Relaxed structures from a DFT study of a neutral As atom on C's site in H-covered diamond(001)-2×1

They can include metastable forms and reference structures, such as a clean host or a free molecule. Learned potentials proposed many of the starting structures, and made any amorphous part.

A slab (AsC223H32, net moment 1 μB), relaxed in r2SCAN+rVV10 with the first 48 atoms held:
256
Lattice="10.0618 0 0 0 10.0618 0 0 0 25" pbc="T T F"
H 1.184 0 6
H 3.847 0 6
H 6.215 0 6
H 8.878 0 6
H 1.184 2.515 6
H 3.847 2.515 6
H 6.215 2.515 6
H 8.878 2.515 6
H 1.184 5.031 6
H 3.847 5.031 6
H 6.215 5.031 6
H 8.878 5.031 6
H 1.184 7.546 6
H 3.847 7.546 6
H 6.215 7.546 6
H 8.878 7.546 6
C 0.8 0 7.01
C 4.231 0 7.01
C 5.831 0 7.01
C 9.262 0 7.01
C 0.8 2.515 7.01
C 4.231 2.515 7.01
C 5.831 2.515 7.01
C 9.262 2.515 7.01
C 0.8 5.031 7.01
C 4.231 5.031 7.01
C 5.831 5.031 7.01
C 9.262 5.031 7.01
C 0.8 7.546 7.01
C 4.231 7.546 7.01
C 5.831 7.546 7.01
C 9.262 7.546 7.01
C 1.258 1.258 7.785
C 3.773 1.258 7.785
C 6.289 1.258 7.785
C 8.804 1.258 7.785
C 1.258 3.773 7.785
C 3.773 3.773 7.785
C 6.289 3.773 7.785
C 8.804 3.773 7.785
C 1.258 6.289 7.785
C 3.773 6.289 7.785
C 6.289 6.289 7.785
C 8.804 6.289 7.785
C 1.258 8.804 7.785
C 3.773 8.804 7.785
C 6.289 8.804 7.785
C 8.804 8.804 7.785
C 2.515 1.257 8.624
C 7.546 1.257 8.623
C 2.515 3.773 8.624
C 7.546 3.773 8.623
C 2.515 6.289 8.624
C 7.546 6.289 8.623
C 2.515 8.804 8.624
C 7.546 8.804 8.621
C 0 1.257 8.782
C 5.031 1.257 8.782
C 0 3.773 8.782
C 5.031 3.773 8.782
C 0 6.289 8.782
C 5.031 6.289 8.782
C 0.001 8.804 8.782
C 5.03 8.804 8.782
C 2.515 -0.001 9.547
C 2.515 2.515 9.547
C 7.546 2.515 9.545
C 2.515 5.031 9.547
C 7.546 5.032 9.545
C 2.515 7.547 9.547
C 7.546 7.549 9.544
C 7.546 10.059 9.544
C 0 2.515 9.633
C 5.031 2.515 9.633
C 0 5.031 9.633
C 5.031 5.031 9.633
C 0 7.547 9.634
C 5.031 7.547 9.634
C 0 10.061 9.634
C 5.031 10.061 9.634
C 1.269 2.514 10.481
C 3.762 2.514 10.481
C 6.302 2.514 10.479
C 8.791 2.514 10.479
C 1.269 5.032 10.481
C 3.762 5.032 10.481
C 6.302 5.032 10.479
C 8.791 5.032 10.479
C 1.27 7.548 10.483
C 3.761 7.548 10.483
C 6.302 7.549 10.479
C 8.791 7.549 10.479
C 1.27 10.06 10.483
C 3.761 10.06 10.483
C 6.302 10.059 10.479
C 8.791 10.059 10.479
C 1.269 1.255 11.371
C 3.761 1.255 11.371
C 6.305 1.252 11.366
C 8.788 1.252 11.366
C 1.269 3.773 11.369
C 3.762 3.773 11.369
C 6.304 3.773 11.368
C 8.789 3.773 11.368
C 1.269 6.291 11.371
C 3.761 6.291 11.371
C 6.305 6.294 11.366
C 8.788 6.294 11.366
C 1.271 8.804 11.376
C 3.76 8.804 11.376
C 6.302 8.804 11.373
C 8.791 8.804 11.373
C 5.039 1.25 12.251
C 10.054 1.25 12.251
C 2.515 1.255 12.266
C 7.546 1.254 12.263
C 2.515 3.773 12.262
C 5.036 3.773 12.252
C 7.546 3.773 12.264
C 10.057 3.773 12.252
C 2.515 6.292 12.266
C 5.039 6.297 12.251
C 7.546 6.292 12.263
C 10.054 6.297 12.251
C 0 8.804 12.264
C 2.515 8.804 12.272
C 5.03 8.804 12.264
C 7.546 8.804 12.266
C 2.515 2.515 13.146
C 5.047 2.499 13.136
C 7.546 2.512 13.148
C 10.046 2.499 13.136
C 2.515 5.031 13.146
C 5.047 5.047 13.136
C 7.546 5.034 13.148
C 10.046 5.047 13.136
C 2.515 0 13.159
C 7.546 -0.001 13.151
C 2.515 7.546 13.159
C 5.032 7.548 13.159
C 7.546 7.547 13.151
C 10.06 7.548 13.159
C 5.032 10.061 13.159
C 10.06 10.061 13.159
C 1.241 2.496 14.016
C 3.79 2.496 14.016
C 6.309 2.511 14.044
C 8.784 2.511 14.044
C 6.309 5.036 14.044
C 8.784 5.036 14.044
C 1.241 5.051 14.016
C 3.79 5.051 14.016
C 6.303 7.548 14.046
C 8.79 7.548 14.046
C 6.303 10.061 14.046
C 8.79 10.061 14.046
C 1.272 7.549 14.054
C 3.759 7.549 14.054
C 1.272 10.06 14.054
C 3.759 10.06 14.054
C 1.113 3.773 14.828
C 3.918 3.773 14.828
C 6.305 1.256 14.938
C 8.788 1.256 14.938
C 6.329 3.773 14.94
C 8.764 3.773 14.94
C 6.305 6.291 14.938
C 8.788 6.291 14.938
C 1.27 8.804 14.95
C 3.761 8.804 14.949
C 6.303 8.804 14.935
C 8.79 8.804 14.935
C 1.263 1.252 14.952
C 3.768 1.252 14.952
C 1.263 6.294 14.952
C 3.768 6.294 14.952
C 5.038 1.253 15.787
C 10.055 1.253 15.787
C 5.083 3.773 15.781
C 10.01 3.773 15.782
C 5.038 6.293 15.787
C 10.055 6.293 15.787
C 5.035 8.804 15.782
C 10.058 8.804 15.782
C 2.515 1.209 15.926
C 7.546 1.255 15.881
As 2.516 3.773 15.946
C 7.546 3.773 15.88
C 2.515 6.338 15.926
C 7.546 6.291 15.881
C 2.515 8.804 15.908
C 7.546 8.804 15.875
C 5.041 2.505 16.648
C 10.052 2.505 16.648
C 5.041 5.042 16.648
C 10.052 5.042 16.648
C 5.04 7.55 16.638
C 10.053 7.55 16.638
C 5.04 10.058 16.638
C 10.053 10.058 16.638
C 7.546 2.514 16.808
C 7.546 5.032 16.808
C 2.515 7.574 16.84
C 7.546 7.551 16.802
C 2.515 10.034 16.84
C 7.546 10.057 16.802
C 2.515 2.336 17.012
C 2.515 5.211 17.012
C 6.215 2.511 17.629
C 8.878 2.511 17.629
C 6.215 5.035 17.629
C 8.878 5.035 17.629
C 1.144 7.555 17.648
C 3.887 7.555 17.648
C 6.217 7.552 17.617
C 8.876 7.552 17.617
C 1.144 10.053 17.648
C 3.887 10.053 17.648
C 6.217 10.056 17.617
C 8.876 10.056 17.617
C 1.13 2.475 17.709
C 3.901 2.475 17.709
C 1.13 5.071 17.709
C 3.901 5.071 17.709
C 5.889 1.243 18.444
C 9.204 1.243 18.444
C 5.869 3.773 18.447
C 9.223 3.773 18.447
C 5.889 6.303 18.444
C 9.204 6.303 18.444
C 5.869 8.804 18.435
C 9.223 8.804 18.435
C 0.745 1.229 18.49
C 4.286 1.229 18.49
C 0.78 3.773 18.491
C 4.251 3.773 18.491
C 0.745 6.317 18.49
C 4.286 6.317 18.49
C 0.781 8.804 18.452
C 4.25 8.804 18.452
H 6.345 1.24 19.438
H 8.748 1.24 19.438
H 6.312 3.773 19.447
H 8.781 3.773 19.447
H 6.345 6.306 19.438
H 8.748 6.306 19.438
H 6.306 8.804 19.437
H 8.787 8.804 19.437
H 1.157 1.213 19.504
H 3.874 1.213 19.504
H 1.178 3.773 19.509
H 3.853 3.773 19.509
H 1.157 6.334 19.504
H 3.874 6.334 19.504
H 1.2 8.804 19.463
H 3.831 8.804 19.463

A slab (AsC223H32, net moment 1 μB), relaxed in r2SCAN+rVV10 with the first 48 atoms held:
256
Lattice="10.0618 0 0 0 10.0618 0 0 0 25" pbc="T T F"
H 1.184 0 6
H 3.847 0 6
H 6.215 0 6
H 8.878 0 6
H 1.184 2.515 6
H 3.847 2.515 6
H 6.215 2.515 6
H 8.878 2.515 6
H 1.184 5.031 6
H 3.847 5.031 6
H 6.215 5.031 6
H 8.878 5.031 6
H 1.184 7.546 6
H 3.847 7.546 6
H 6.215 7.546 6
H 8.878 7.546 6
C 0.8 0 7.01
C 4.231 0 7.01
C 5.831 0 7.01
C 9.262 0 7.01
C 0.8 2.515 7.01
C 4.231 2.515 7.01
C 5.831 2.515 7.01
C 9.262 2.515 7.01
C 0.8 5.031 7.01
C 4.231 5.031 7.01
C 5.831 5.031 7.01
C 9.262 5.031 7.01
C 0.8 7.546 7.01
C 4.231 7.546 7.01
C 5.831 7.546 7.01
C 9.262 7.546 7.01
C 1.258 1.258 7.785
C 3.773 1.258 7.785
C 6.289 1.258 7.785
C 8.804 1.258 7.785
C 1.258 3.773 7.785
C 3.773 3.773 7.785
C 6.289 3.773 7.785
C 8.804 3.773 7.785
C 1.258 6.289 7.785
C 3.773 6.289 7.785
C 6.289 6.289 7.785
C 8.804 6.289 7.785
C 1.258 8.804 7.785
C 3.773 8.804 7.785
C 6.289 8.804 7.785
C 8.804 8.804 7.785
C 2.515 1.257 8.624
C 7.546 1.257 8.624
C 2.515 3.773 8.624
C 7.546 3.773 8.624
C 2.515 6.289 8.624
C 7.546 6.289 8.624
C 2.516 8.804 8.623
C 7.546 8.804 8.623
C 0 1.257 8.781
C 5.031 1.257 8.782
C 0 3.773 8.781
C 5.031 3.773 8.782
C 0 6.29 8.781
C 5.031 6.289 8.782
C 0 8.804 8.779
C 5.031 8.804 8.782
C 2.515 2.515 9.547
C 7.547 2.515 9.547
C 2.515 5.032 9.547
C 7.547 5.032 9.547
C 2.515 7.548 9.547
C 7.547 7.548 9.547
C 2.515 10.061 9.547
C 7.547 10.061 9.547
C 5.031 -0.001 9.634
C 0 2.515 9.632
C 5.031 2.515 9.634
C 0 5.032 9.632
C 5.031 5.031 9.634
C 0 7.549 9.631
C 5.031 7.547 9.634
C 0 10.059 9.631
C 1.267 2.514 10.48
C 3.761 2.514 10.482
C 6.301 2.514 10.482
C 8.794 2.514 10.48
C 1.267 5.033 10.48
C 3.761 5.032 10.482
C 6.301 5.032 10.482
C 8.794 5.033 10.48
C 1.267 7.549 10.479
C 3.762 7.548 10.483
C 6.3 7.548 10.483
C 8.795 7.549 10.479
C 1.267 10.059 10.479
C 3.762 10.06 10.483
C 6.3 10.06 10.483
C 8.795 10.059 10.479
C 1.266 1.251 11.366
C 3.758 1.255 11.371
C 6.303 1.255 11.371
C 8.796 1.251 11.366
C 1.267 3.773 11.368
C 3.758 3.773 11.37
C 6.304 3.773 11.37
C 8.795 3.773 11.368
C 1.266 6.295 11.366
C 3.758 6.291 11.371
C 6.303 6.291 11.371
C 8.796 6.295 11.366
C 1.27 8.804 11.373
C 3.76 8.804 11.376
C 6.302 8.804 11.376
C 8.792 8.804 11.373
C 2.506 1.248 12.255
C 7.556 1.248 12.255
C 0 1.253 12.259
C 5.031 1.254 12.262
C 0 3.773 12.261
C 2.509 3.773 12.257
C 5.031 3.773 12.258
C 7.553 3.773 12.257
C 0 6.293 12.259
C 2.506 6.299 12.255
C 5.031 6.292 12.262
C 7.556 6.299 12.255
C 0 8.804 12.264
C 2.515 8.804 12.268
C 5.031 8.804 12.266
C 7.547 8.804 12.268
C 2.496 2.496 13.129
C 7.566 2.496 13.129
C 2.496 5.05 13.129
C 7.566 5.05 13.129
C 5.031 0 13.164
C 0 2.511 13.156
C 5.031 2.515 13.151
C 0 5.035 13.156
C 5.031 5.031 13.151
C 0 7.548 13.161
C 2.513 7.549 13.154
C 5.031 7.547 13.164
C 7.549 7.549 13.154
C 0 10.06 13.161
C 2.513 10.059 13.154
C 7.549 10.059 13.154
C 1.264 2.509 14.046
C 3.722 2.492 14.015
C 6.34 2.492 14.015
C 8.797 2.509 14.046
C 1.264 5.037 14.046
C 8.797 5.037 14.046
C 3.722 5.054 14.015
C 6.34 5.054 14.015
C 1.272 7.549 14.051
C 3.756 7.55 14.052
C 6.305 7.55 14.052
C 8.79 7.549 14.051
C 1.272 10.06 14.051
C 3.756 10.058 14.052
C 6.305 10.058 14.052
C 8.79 10.059 14.051
C 3.576 3.773 14.828
C 6.486 3.773 14.828
C 1.269 1.254 14.942
C 8.793 1.254 14.942
C 1.245 3.773 14.941
C 8.817 3.773 14.941
C 1.269 6.293 14.942
C 8.793 6.293 14.942
C 1.271 8.804 14.944
C 3.758 8.804 14.949
C 6.304 8.804 14.949
C 8.791 8.804 14.944
C 3.75 1.248 14.95
C 6.312 1.248 14.95
C 3.75 6.298 14.95
C 6.312 6.298 14.95
C 5.031 1.2 15.804
C 0 1.255 15.782
C 0 3.773 15.78
As 5.031 3.773 15.798
C 0 6.292 15.782
C 5.031 6.347 15.804
C 0 8.804 15.782
C 5.031 8.804 15.794
C 2.511 1.251 15.898
C 7.551 1.251 15.898
C 2.463 3.773 15.892
C 7.599 3.773 15.892
C 2.511 6.296 15.898
C 7.551 6.296 15.898
C 2.514 8.804 15.896
C 7.547 8.804 15.896
C 0 2.513 16.633
C 0 5.034 16.633
C 0 7.548 16.635
C 0 10.06 16.635
C 5.031 7.575 16.652
C 5.031 10.033 16.652
C 5.031 2.33 16.779
C 2.505 2.502 16.834
C 7.557 2.502 16.834
C 2.505 5.045 16.834
C 7.557 5.045 16.834
C 5.031 5.216 16.779
C 2.513 7.551 16.829
C 7.549 7.551 16.829
C 2.513 10.057 16.829
C 7.549 10.057 16.829
C 1.16 2.512 17.63
C 8.902 2.512 17.63
C 1.16 5.034 17.63
C 8.902 5.034 17.63
C 1.165 7.548 17.63
C 8.897 7.548 17.63
C 1.165 10.06 17.63
C 8.897 10.06 17.63
C 3.843 2.471 17.713
C 6.218 2.471 17.713
C 3.843 5.075 17.713
C 6.218 5.075 17.713
C 3.861 7.559 17.651
C 6.201 7.559 17.651
C 3.861 10.05 17.651
C 6.201 10.05 17.651
C 0.808 1.255 18.442
C 9.254 1.255 18.442
C 0.809 3.773 18.44
C 9.253 3.773 18.44
C 0.808 6.291 18.442
C 9.254 6.291 18.442
C 0.809 8.804 18.443
C 9.253 8.804 18.443
C 4.205 1.212 18.523
C 5.857 1.212 18.523
C 4.222 3.773 18.485
C 5.839 3.773 18.485
C 4.205 6.335 18.523
C 5.857 6.335 18.523
C 4.216 8.804 18.458
C 5.846 8.804 18.458
H 1.235 1.258 19.45
H 8.827 1.258 19.45
H 1.235 3.773 19.448
H 8.827 3.773 19.448
H 1.235 6.288 19.45
H 8.827 6.288 19.45
H 3.78 1.162 19.529
H 6.282 1.162 19.529
H 3.809 3.773 19.498
H 6.253 3.773 19.498
H 3.78 6.384 19.529
H 6.282 6.384 19.529
H 1.236 8.804 19.45
H 3.791 8.804 19.466
H 6.271 8.804 19.466
H 8.826 8.804 19.45

A slab (AsC223H32, net moment 1 μB), relaxed in r2SCAN+rVV10 with the first 48 atoms held:
256
Lattice="10.0618 0 0 0 10.0618 0 0 0 25" pbc="T T F"
H 1.184 0 6
H 3.847 0 6
H 6.215 0 6
H 8.878 0 6
H 1.184 2.515 6
H 3.847 2.515 6
H 6.215 2.515 6
H 8.878 2.515 6
H 1.184 5.031 6
H 3.847 5.031 6
H 6.215 5.031 6
H 8.878 5.031 6
H 1.184 7.546 6
H 3.847 7.546 6
H 6.215 7.546 6
H 8.878 7.546 6
C 0.8 0 7.01
C 4.231 0 7.01
C 5.831 0 7.01
C 9.262 0 7.01
C 0.8 2.515 7.01
C 4.231 2.515 7.01
C 5.831 2.515 7.01
C 9.262 2.515 7.01
C 0.8 5.031 7.01
C 4.231 5.031 7.01
C 5.831 5.031 7.01
C 9.262 5.031 7.01
C 0.8 7.546 7.01
C 4.231 7.546 7.01
C 5.831 7.546 7.01
C 9.262 7.546 7.01
C 1.258 1.258 7.785
C 3.773 1.258 7.785
C 6.289 1.258 7.785
C 8.804 1.258 7.785
C 1.258 3.773 7.785
C 3.773 3.773 7.785
C 6.289 3.773 7.785
C 8.804 3.773 7.785
C 1.258 6.289 7.785
C 3.773 6.289 7.785
C 6.289 6.289 7.785
C 8.804 6.289 7.785
C 1.258 8.804 7.785
C 3.773 8.804 7.785
C 6.289 8.804 7.785
C 8.804 8.804 7.785
C 2.515 1.257 8.623
C 7.548 1.256 8.623
C 2.515 3.774 8.623
C 7.548 3.775 8.623
C 2.515 6.29 8.624
C 7.548 6.291 8.622
C 2.515 8.803 8.624
C 7.548 8.802 8.622
C 5.032 1.257 8.782
C 10.059 1.256 8.781
C 5.032 3.774 8.782
C 10.059 3.775 8.781
C 5.031 6.29 8.783
C 10.059 6.291 8.78
C 5.031 8.803 8.783
C 10.059 8.802 8.78
C 2.513 2.515 9.545
C 7.549 2.515 9.545
C 2.513 5.034 9.546
C 7.55 5.037 9.543
C 7.547 7.546 9.549
C 2.513 10.059 9.546
C 7.55 10.056 9.543
C 5.033 2.515 9.633
C 10.058 2.515 9.632
C 5.033 5.034 9.634
C 10.057 5.037 9.63
C 2.515 7.546 9.551
C 5.031 7.546 9.638
C 10.06 7.546 9.636
C 5.033 10.059 9.634
C 10.057 10.056 9.63
C 1.262 2.515 10.475
C 3.761 2.515 10.479
C 6.307 2.515 10.476
C 8.793 2.515 10.485
C 1.259 5.041 10.474
C 3.762 5.035 10.483
C 6.31 5.04 10.474
C 8.793 5.035 10.483
C 1.267 7.546 10.487
C 3.762 7.546 10.489
C 6.301 7.546 10.487
C 8.793 7.546 10.487
C 1.259 10.052 10.474
C 3.762 10.058 10.483
C 6.31 10.052 10.474
C 8.793 10.057 10.483
C 1.251 1.238 11.351
C 6.321 1.24 11.353
C 3.76 1.257 11.367
C 8.792 1.253 11.374
C 1.251 3.793 11.351
C 3.76 3.774 11.367
C 6.321 3.791 11.353
C 8.792 3.778 11.374
C 1.267 6.291 11.378
C 3.76 6.289 11.382
C 6.305 6.291 11.378
C 8.791 6.291 11.379
C 1.267 8.801 11.378
C 3.76 8.803 11.382
C 6.305 8.801 11.378
C 8.791 8.802 11.379
C 2.48 1.234 12.233
C 5.067 1.235 12.23
C 2.48 3.797 12.233
C 5.067 3.796 12.23
C 7.555 1.251 12.27
C 10.054 1.251 12.265
C 7.555 3.78 12.27
C 10.054 3.78 12.265
C 2.513 6.293 12.275
C 5.034 6.292 12.27
C 7.548 6.291 12.275
C 10.061 6.291 12.271
C 2.513 8.8 12.275
C 5.034 8.801 12.27
C 7.548 8.802 12.275
C 10.061 8.802 12.271
C 2.339 2.515 13.033
C 5.206 2.515 13.047
C 7.576 2.515 13.16
C 10.034 2.515 13.168
C 2.506 5.041 13.166
C 5.041 5.04 13.172
C 7.551 5.035 13.162
C 10.058 5.035 13.169
C -0.001 7.546 13.171
C 2.514 7.546 13.167
C 5.034 7.546 13.172
C 7.548 7.546 13.164
C 2.506 10.052 13.166
C 5.041 10.053 13.172
C 7.551 10.058 13.162
C 10.058 10.058 13.169
C 1.218 2.515 14.052
As 3.759 2.515 14.068
C 6.357 2.515 14.051
C 8.792 2.515 14.058
C 1.267 5.038 14.063
C 6.309 5.038 14.061
C 8.79 5.034 14.06
C 3.758 5.087 14.075
C 1.271 7.546 14.063
C 3.76 7.546 14.067
C 6.306 7.546 14.061
C 8.79 7.546 14.061
C 3.757 10.006 14.075
C 1.267 10.055 14.063
C 6.309 10.055 14.061
C 8.79 10.059 14.061
C 1.263 1.247 14.957
C 6.311 1.248 14.954
C 8.791 1.255 14.953
C 1.263 3.784 14.957
C 6.311 3.783 14.954
C 8.791 3.776 14.953
C 1.269 6.293 14.959
C 3.761 6.318 14.962
C 6.307 6.293 14.957
C 8.791 6.29 14.954
C 1.269 8.8 14.959
C 3.761 8.775 14.962
C 6.307 8.8 14.957
C 8.791 8.803 14.954
C 3.753 1.079 15.09
C 3.753 3.952 15.089
C 5.056 1.222 15.84
C 10.059 1.254 15.798
C 5.056 3.809 15.84
C 10.059 3.777 15.798
C 5.04 6.297 15.805
C 10.06 6.291 15.797
C 5.04 8.795 15.805
C 10.06 8.802 15.797
C 7.55 1.255 15.904
C 7.55 3.776 15.904
C 2.51 6.298 15.917
C 7.549 6.291 15.903
C 2.51 8.794 15.917
C 7.549 8.802 15.903
C 2.495 1.218 15.957
C 2.495 3.812 15.957
C 0 2.515 16.648
C 5.035 2.515 16.667
C 10.06 5.036 16.653
C 5.055 5.053 16.683
C 5.038 7.546 16.661
C 10.058 7.546 16.651
C 5.055 10.04 16.683
C 10.06 10.057 16.653
C 7.548 2.515 16.83
C 7.55 5.035 16.835
C 2.511 7.546 16.848
C 7.548 7.546 16.832
C 7.55 10.058 16.835
C 2.517 2.516 16.859
C 2.499 5.052 16.874
C 2.499 10.041 16.874
C 8.893 2.515 17.638
C 8.892 5.033 17.64
C 8.889 7.546 17.639
C 8.892 10.06 17.64
C 1.161 2.515 17.652
C 3.87 2.515 17.662
C 6.206 2.515 17.651
C 1.154 5.042 17.663
C 3.871 5.04 17.668
C 6.213 5.042 17.666
C 1.157 7.546 17.653
C 3.87 7.546 17.655
C 6.206 7.546 17.651
C 1.154 10.051 17.663
C 3.871 10.053 17.668
C 6.213 10.05 17.666
C 0.8 1.256 18.463
C 4.23 1.255 18.472
C 5.853 1.256 18.467
C 9.243 1.257 18.452
C 0.8 3.775 18.463
C 4.23 3.776 18.472
C 5.853 3.775 18.467
C 9.243 3.773 18.452
C 0.792 6.294 18.468
C 4.23 6.295 18.475
C 5.856 6.297 18.475
C 9.238 6.291 18.455
C 0.792 8.799 18.468
C 4.23 8.798 18.475
C 5.856 8.796 18.475
C 9.238 8.802 18.455
H 1.22 1.26 19.473
H 3.808 1.259 19.481
H 6.279 1.264 19.474
H 8.811 1.259 19.457
H 1.22 3.771 19.473
H 3.808 3.772 19.481
H 6.279 3.767 19.474
H 8.811 3.772 19.457
H 1.213 6.297 19.478
H 3.804 6.301 19.483
H 6.281 6.309 19.483
H 8.801 6.291 19.458
H 1.213 8.796 19.478
H 3.804 8.792 19.483
H 6.281 8.783 19.482
H 8.801 8.802 19.458

A slab (AsC223H32, net moment 1 μB), relaxed in r2SCAN+rVV10 with the first 48 atoms held:
256
Lattice="10.0618 0 0 0 10.0618 0 0 0 25" pbc="T T F"
H 1.184 0 6
H 3.847 0 6
H 6.215 0 6
H 8.878 0 6
H 1.184 2.515 6
H 3.847 2.515 6
H 6.215 2.515 6
H 8.878 2.515 6
H 1.184 5.031 6
H 3.847 5.031 6
H 6.215 5.031 6
H 8.878 5.031 6
H 1.184 7.546 6
H 3.847 7.546 6
H 6.215 7.546 6
H 8.878 7.546 6
C 0.8 0 7.01
C 4.231 0 7.01
C 5.831 0 7.01
C 9.262 0 7.01
C 0.8 2.515 7.01
C 4.231 2.515 7.01
C 5.831 2.515 7.01
C 9.262 2.515 7.01
C 0.8 5.031 7.01
C 4.231 5.031 7.01
C 5.831 5.031 7.01
C 9.262 5.031 7.01
C 0.8 7.546 7.01
C 4.231 7.546 7.01
C 5.831 7.546 7.01
C 9.262 7.546 7.01
C 1.258 1.258 7.785
C 3.773 1.258 7.785
C 6.289 1.258 7.785
C 8.804 1.258 7.785
C 1.258 3.773 7.785
C 3.773 3.773 7.785
C 6.289 3.773 7.785
C 8.804 3.773 7.785
C 1.258 6.289 7.785
C 3.773 6.289 7.785
C 6.289 6.289 7.785
C 8.804 6.289 7.785
C 1.258 8.804 7.785
C 3.773 8.804 7.785
C 6.289 8.804 7.785
C 8.804 8.804 7.785
C 2.503 1.242 8.608
C 7.548 1.257 8.629
C 2.516 3.773 8.619
C 7.547 3.773 8.631
C 2.503 6.305 8.608
C 7.548 6.29 8.629
C 2.513 8.804 8.627
C 7.548 8.804 8.628
C 5.054 1.241 8.769
C 10.061 1.256 8.788
C 0 3.773 8.79
C 5.033 3.773 8.78
C 5.054 6.305 8.769
C 10.061 6.29 8.788
C 5.036 8.804 8.785
C 10.061 8.804 8.787
C 2.495 2.479 9.519
C 2.495 5.068 9.519
C 5.056 2.483 9.61
C 7.551 2.514 9.558
C 10.058 2.513 9.644
C 7.551 5.033 9.558
C 10.058 5.033 9.644
C 5.056 5.064 9.61
C 7.549 7.548 9.557
C 10.06 7.548 9.644
C 2.512 7.556 9.554
C 5.039 7.555 9.642
C 2.511 10.053 9.554
C 5.039 10.054 9.642
C 7.549 10.06 9.557
C 10.061 10.06 9.643
C 3.757 2.339 10.373
C 3.757 5.208 10.373
C 1.259 2.505 10.499
C 6.311 2.507 10.501
C 8.794 2.514 10.5
C 1.259 5.041 10.499
C 6.311 5.04 10.502
C 8.794 5.033 10.5
C 8.794 7.548 10.497
C 1.266 7.551 10.496
C 3.764 7.576 10.496
C 6.306 7.551 10.497
C 3.764 10.032 10.496
C 1.266 10.058 10.496
C 6.306 10.058 10.497
C 8.794 10.06 10.497
C 3.76 1.202 11.383
C 1.264 1.251 11.392
C 6.309 1.251 11.393
C 8.792 1.255 11.392
C 1.215 3.773 11.405
As 3.763 3.773 11.395
C 6.358 3.773 11.406
C 8.794 3.773 11.396
C 1.264 6.295 11.393
C 3.76 6.344 11.383
C 6.309 6.295 11.393
C 8.792 6.292 11.392
C 1.268 8.804 11.392
C 3.763 8.804 11.391
C 6.306 8.804 11.393
C 8.792 8.804 11.391
C 2.505 1.248 12.289
C 5.042 1.249 12.285
C 7.552 1.254 12.291
C 10.058 1.254 12.287
C 7.577 3.773 12.294
C 10.033 3.773 12.289
C 2.505 6.298 12.289
C 5.042 6.298 12.286
C 7.552 6.293 12.291
C 10.058 6.293 12.287
C 2.514 8.804 12.287
C 5.035 8.804 12.284
C 7.55 8.804 12.289
C 10.061 8.804 12.284
C 2.338 3.773 12.422
C 5.209 3.773 12.412
C 2.479 2.492 13.222
C 5.069 2.493 13.227
C 7.557 2.509 13.184
C 10.053 2.508 13.191
C 7.557 5.038 13.184
C 10.053 5.038 13.191
C 2.479 5.055 13.222
C 5.069 5.054 13.228
C 7.55 7.549 13.178
C 10.06 7.549 13.185
C 2.513 7.55 13.179
C 5.035 7.55 13.186
C 2.513 10.058 13.179
C 5.035 10.058 13.186
C 7.55 10.059 13.178
C 10.06 10.059 13.185
C 3.759 -0.001 14.073
C 1.252 2.496 14.104
C 3.759 2.514 14.089
C 6.325 2.497 14.103
C 8.791 2.51 14.082
C 3.758 5.032 14.089
C 6.325 5.049 14.103
C 8.791 5.036 14.082
C 1.252 5.051 14.105
C 1.268 7.549 14.077
C 3.759 7.547 14.073
C 6.309 7.549 14.077
C 8.79 7.548 14.076
C 1.268 10.059 14.077
C 6.309 10.059 14.077
C 8.79 10.06 14.076
C 1.261 1.247 14.982
C 6.315 1.248 14.982
C 3.76 1.254 14.971
C 8.791 1.253 14.973
C 1.265 3.773 14.981
C 3.759 3.773 14.976
C 6.312 3.773 14.981
C 8.791 3.773 14.971
C 1.261 6.299 14.982
C 3.76 6.293 14.971
C 6.315 6.299 14.982
C 8.791 6.294 14.973
C 1.27 8.804 14.968
C 3.76 8.804 14.966
C 6.305 8.804 14.968
C 8.791 8.804 14.968
C 5.034 1.255 15.81
C 10.057 1.251 15.816
C 5.034 3.773 15.811
C 10.058 3.773 15.815
C 5.034 6.292 15.81
C 10.057 6.295 15.816
C 5.032 8.804 15.805
C 10.06 8.804 15.809
C 2.514 1.254 15.92
C 7.551 1.251 15.925
C 2.513 3.773 15.922
C 7.551 3.773 15.924
C 2.514 6.292 15.92
C 7.551 6.295 15.925
C 2.515 8.804 15.915
C 7.549 8.804 15.918
C 5.032 2.514 16.661
C 10.059 2.513 16.664
C 5.033 5.032 16.661
C 10.059 5.033 16.664
C 5.032 7.548 16.66
C 10.059 7.55 16.665
C 5.032 10.06 16.659
C 10.059 10.058 16.665
C 2.515 2.514 16.847
C 7.549 2.513 16.85
C 2.515 5.032 16.847
C 7.549 5.033 16.85
C 2.516 7.548 16.845
C 2.516 10.06 16.845
C 7.549 10.059 16.85
C 7.549 7.549 16.85
C 1.167 2.514 17.654
C 3.865 2.515 17.652
C 6.199 2.514 17.654
C 8.895 2.514 17.658
C 1.167 5.032 17.654
C 3.865 5.032 17.652
C 6.199 5.032 17.654
C 8.895 5.032 17.658
C 1.167 7.548 17.654
C 3.864 7.547 17.652
C 6.198 7.548 17.653
C 8.896 7.549 17.659
C 1.168 10.06 17.654
C 3.864 10.06 17.651
C 6.198 10.06 17.653
C 8.896 10.059 17.659
C 0.813 1.256 18.466
C 4.22 1.257 18.463
C 5.842 1.256 18.464
C 9.252 1.256 18.469
C 0.812 3.773 18.466
C 4.22 3.773 18.463
C 5.842 3.773 18.464
C 9.252 3.773 18.468
C 0.813 6.289 18.466
C 4.22 6.289 18.463
C 5.842 6.29 18.464
C 9.252 6.29 18.469
C 0.814 8.804 18.468
C 4.22 8.804 18.464
C 5.841 8.804 18.465
C 9.253 8.804 18.472
H 1.241 1.256 19.472
H 3.793 1.256 19.47
H 6.267 1.256 19.472
H 8.828 1.256 19.477
H 1.24 3.773 19.472
H 3.793 3.773 19.47
H 6.268 3.773 19.472
H 8.828 3.773 19.476
H 1.24 6.29 19.472
H 3.793 6.29 19.47
H 6.267 6.29 19.472
H 8.828 6.29 19.477
H 1.243 8.804 19.473
H 3.792 8.804 19.47
H 6.267 8.804 19.472
H 8.829 8.804 19.48
